Simulation summary

| crystal | symmetry | case | theory | remark | result |
|---|---|---|---|---|---|
| W(110) (clean surface) | - | reaction Hf(NMe2)4 → C8H23HfN4* + H* (by C-H scission; Hf(NMe2)4 = tetrakis(dimethylamido)hafnium) at a full inhibitor layer of butanoic acid (bound by nPrCOOH → C4H7O* + O* + ½ H2; 4.0 per nm²), 1.48 nm² cell | r2SCAN+rVV10 | not checked against measurements; an unconfirmed saddle | transition-state level, with the zero of energy at the separated reactants -0.11 eV; energy barrier with respect to the adsorbed state 0.87 eV; change in transition-state energy on inhibition, inhibited minus uninhibited, most favourable site on each surface 3.51 eV |
| bare Mo(110) | - | reaction Ru(EtCp)2 → C14H17Ru* + H* (by C-H scission; Ru(EtCp)2 = bis(ethylcyclopentadienyl)ruthenium) at a full inhibitor layer of (dimethylamino)trimethylsilane (bound by SiMe3(NMe2) → SiC5H14N* + ½ H2; 2.0 per nm²), less one molecule per cell,, 1.54 nm² cell, gas at 10 Pa | transition-state theory on optB88-vdW//r2SCAN+rVV10 | not checked against measurements; an unconfirmed saddle; with estimated vibrations | Arrhenius activation energy at 250 °C, relative to the adsorbed state 0.32 eV; log10 of the rate constant from the adsorbed state in s⁻¹ at 250 °C 10.0; log10 of the rate constant of the reverse reaction in s⁻¹ at 250 °C 10.8; log10 of the reaction probability per surface collision at 250 °C 0.0 |
| non-crystalline Si3N4 with 4.3 surface NH2 and 4.3 surface NH per square nanometer | - | reaction N-H* + AlHMe2 → N-AlMe2* + H2 (AlHMe2 = hydridodimethylaluminium), 1.16 nm² cell, gas at 10 Pa | transition-state theory on HSE06-D3(BJ)//r2SCAN+rVV10 | r2SCAN+rVV10 missed its lab check on sticking probabilities; a higher saddle may lie on the way; its edge-sharing tetrahedra may be unusually reactive; one patch of a glass that a learned potential made; the slab has a lower form | Arrhenius activation energy at 250 °C, relative to the adsorbed state 0.70 eV; log10 of the rate constant from the adsorbed state in s⁻¹ at 250 °C 6.3; log10 of the rate constant of the reverse reaction in s⁻¹ at 250 °C 10.9; log10 of the reaction probability per surface collision at 250 °C 0.0 |
| GaMe3 adsorbed on GaN(0001), with NH2 on three in four of the top Ga atoms and NH3 on the rest | - | coverage 0.95 per nm², intact | r2SCAN+rVV10 | the slab has an unscreened polarization field | sum of the net atomic Bader charges over the adsorbate -0.10 e; adsorbate-induced shift of the vacuum level 0.74 eV |
| alpha-Al2O3 | - | H(i)–H(i) center, charge +2, atom: Al with 6 O at 1.81 to 2.21 Å, 4.0 Å from the defect | r2SCAN ΔSCF | such values missed their lab check, which had only other elements | Al 2p binding energy shift with respect to the pristine bulk 0.82 eV; initial-state component of the aluminum 2p XPS chemical shift, referenced to the defect-free host 0.81 eV; screening contribution to the Al 2p binding-energy shift with respect to the pristine crystal 0.01 eV |
| aqueous reaction SiF3-NHSi(OH)3 + OH⁻ (Si–N scission, SiN_x cluster model) | - | 3 further explicit waters, etchant at 1 mol/L, associative path | PBE0-D3(BJ)/SMD//B3LYP-D4 | this method missed its lab check; ωB97M-V's Si-N barriers are far below those from measured etch rates | largest free energy barrier at 25 °C measured from the reactants or any preceding minimum 61.2 kJ mol⁻¹; log10 k (Eyring, per bond, k in s⁻¹, 25 °C, 1 M etchant) 2.1 |
| amorphous Si2N2O (1.7 NH2/nm², 3.4 OH/nm², 3.4 NH/nm²) | - | reaction N-H* + Si2H6 → N-SiH2(SiH3)* + H2, 1.18 nm² cell | ωB97M-V//r2SCAN+rVV10 | r2SCAN+rVV10 missed its lab check on barriers; its edge-sharing tetrahedra may be unusually reactive; one patch of a glass that a learned potential made; the slab has a lower form | energy barrier with respect to the adsorbed state 1.70 eV; transition-state level, with the zero of energy at the separated reactants 1.15 eV |
| amorphous InGaZnO4 film surface with an areal OH density of 6.9/nm² | - | reaction [C4H9S]* + Ru(tmm)(CO)3 → [C4H9S]Ru(tmm)(CO)2* + CO (Ru(tmm)(CO)3 = tricarbonyl(trimethylenemethane)ruthenium) at a full inhibitor layer of butanethiol (bound by BuSH + OH* → C4H9S* + H2O; 5.2 per nm²), 1.16 nm² cell | HSE06-D3(BJ)//r2SCAN+rVV10 | not checked against measurements; one patch of a glass that a learned potential made; the slab has a lower form | reaction energy from the separated reactants to the adsorbed products 2.54 eV; ΔE_rxn (separated reactants → separated products) 2.18 eV |
| a-SiO2 with 4.1 surface OH sites per nm² | - | etch step (*O)SiF3 + H2S(g) → *OH + SiF3(SH)(g) (H2S breaking the last Si-O back bond; once the site has reacted with 2 HF), at the Si that starts bonded to F at 1.56, F at 1.57, F at 1.57 and O at 1.60 Å, whose 1.60 Å bond breaks, 1.45 nm² cell | HSE06-D3(BJ)//r2SCAN+rVV10 with a ωB97M-V cluster correction | not checked against measurements; a better way to the gas may need less; one patch of a glass that a learned potential made; one site of one small amorphous model; the surface is metastable, as it has a lower form | desorption energy of the gas-phase product 0.55 eV |
| reaction POF3⁺(g) → POF2⁺(g) + F(g) | - | - | ωB97M-V//ωB97X-D3(BJ) | not checked against measurements | E_diss at 0 K 3.65 eV |
| clean NiAl(110) | - | surface Ni atom (bonded to 6 Al and 4 Ni, and to C of the adsorbate; level with the adsorbate-free surface's top heavy atom) beside reacted CF3 (split into CF2 (on Ni) and F (on Al)), coverage 1.08 per nm² | PBEsol ΔSCF on r2SCAN+rVV10 geometries | its lab check passed, but had no case like this; other products may be lower | EB(Ni 2p3/2) (EF = 0, calibrated to one experimental line) 853.52 eV; ΔEB(Ni 2p3/2) relative to the substrate line 0.65 eV |
| amorphous In-Ga oxide (In:Ga = 1:1) | - | H atom (neighbours Ga at 1.58 Å (which has 3 O), In at 2.01 Å (5 O); nearest O at 2.49 and 2.53 Å) at an O vacancy holding two H (charge +2; as one H on metal and a hydroxyl; the missing O was bonded to 1 In and 2 Ga; nearest metals Ga at 1.6 Å, In at 2.1 Å, Ga at 2.7 Å, Ga at 3.0 Å and In at 3.2 Å) | r2SCAN | such values missed their lab check, which had only other elements; a learned potential made the glass | C_Q (e²qQ/h) of ²H 0.082 MHz; quadrupolar asymmetry 0.25 |
| freestanding (111)-oriented cubic fluorite CeO2 (Fm-3m) film 5 cation layers thick | - | with 1 H2O taken up on each face per 51 Å² cell | r2SCAN on r2SCAN+rVV10 geometries | not checked against measurements; sensitive to the arrangement of H | abs(E_vac(top face) − E_vac(bottom face)) 0.01 eV |
| monoclinic ZrO2 | P2_1/c | v(Zr)–v(O) center, charge -3, spin 1/2, on the O site with 3 Zr at a mean 2.09 Å, about C1 symmetry, nucleus: Zr with 7 O at 2.06 to 2.28 Å, 3.39 Å from the atom with the most spin | PBEsol on HSE06 geometries | - | N↑ − N↓ in the atom's Voronoi cell 0.016 electrons |
| Ru | P6_3/mmc | in tension along [10-10], other stresses relaxed | r2SCAN | - | lowest phonon frequency at 12.5% tensile strain (small-supercell wavevectors, translational modes excluded, negative if imaginary) 0.80 THz |
| the gas-phase reaction [ZnMeF]2 → 2 ZnMeF | - | - | CCSD(T)//PBE0-D3(BJ) | not checked against measurements | enthalpy of dissociation at 298 K 121.8 kJ mol⁻¹ |